| crystal | case | functional | sphere-projected magnetic moment of the leaving fragment at 13.53 fs [μ_B] | sphere-projected magnetic moment of the leaving fragment at 24.96 fs [μ_B] | sphere-projected magnetic moment of the leaving fragment at 40.33 fs [μ_B] | sphere-projected magnetic moment of the leaving fragment at 53.88 fs [μ_B] | sphere-projected magnetic moment of the leaving fragment at 70.95 fs [μ_B] | sphere-projected magnetic moment of the leaving fragment at 89.69 fs [μ_B] |
|---|---|---|---|---|---|---|---|---|
| copper (100) (clean starting surface, added chlorine coverage 7.9 nm⁻²) | recoil ejection of Cu from the surface, kick along the outward normal to the Cu atom, which has 8 Cu-Cu and 2 Cu-Cl bonds to the surface and lies 1.66 Å below the highest atom, 1.01 nm² cell at 0 K, one trajectory after a recoil of 6.237 eV, the departing fragment being the kicked atoms with any ligands that hung on them, less any that have broken away | r²SCAN molecular dynamics | 0.00 | 0.00 | 0.00 | 0.00 | 0.00 | 0.00 |